Computed values

Q: What does rVV10 give for an ultrathin sheet of Cd₂AsPSe₆ (R3) (1-layer-thick film)?
A: The cleavage energy is 0.35 J/m2.

Task: estimate the PBE+D3 result for an ultrathin sheet of As₂Se₃ (R3̄m) (1-layer-thick film).
Answer: cleavage energy 0.34 J/m2